Calculated properties

diamond-cubic Ge [Fd-3m, cubic]
functional: r2SCAN+rVV10
longitudinal sound speed in the polycrystalline material: 5.305 km/s
polycrystalline transverse sound velocity: 3.227 km/s
Debye temperature from elastic wave velocities: 374.6 K
observed: longitudinal speed of sound 5400 m/s, transverse speed of sound 3.18 km/s (298 K, quasi-isotropic), Debye temperature 360 K (diamond type)